Computed values

With r2SCAN, we obtain for an O atom (bonded to 1 In, 1 Ga and 2 Zn; 3.32 Å from the defect) at interstitial H (charge +1; as a hydroxyl; nearest metals Zn at 2.5 Å, Zn at 2.6 Å, In at 2.7 Å, In at 2.8 Å and Ga at 2.9 Å) in non-crystalline In–Ga–Zn oxide with [In]:[Ga]:[Zn] = 1:1:2 (remark: such values missed their lab check; a learned potential made the glass; includes a lasting rearrangement of the glass) a quadrupole coupling C_Q of ¹⁷O of -2.96 MHz and a field-gradient asymmetry η of 0.37.
Calculations on an In atom (bonded to 6 O; to 5 O without the defect; 2.54 Å from the defect) at interstitial H (charge -1; as a hydroxyl; nearest metals In at 2.5 Å, Ga at 2.6 Å, In at 2.8 Å, In at 2.8 Å and Zn at 2.9 Å) in low-density amorphous InGaZnO4 (5.53 g/cm³) with HSE06 on r²SCAN geometries (remark: such values missed their lab check, which had only other elements; a learned potential made the glass; it may ionize in a larger cell; metals trap two of the electrons, and in HSE06 such forms are almost never as stable as charge +1) yield a quadrupole coupling C_Q of ¹¹⁵In of 236 MHz.
With rev-vdW-DF2, we obtain for CH4/Co(0001) a C-H bond length within the adsorbate of 1.10 Å.
Calculations on the B_{O} defect in cubic Sc2O3 (space group Ia-3) with r2SCAN (remark: this charge state isn't settled) yield a local moment on the B atom (charge +2, in its PAW sphere) of 0.03 μB and a local moment on the B atom (charge 0, in its PAW sphere) of 0.23 μB.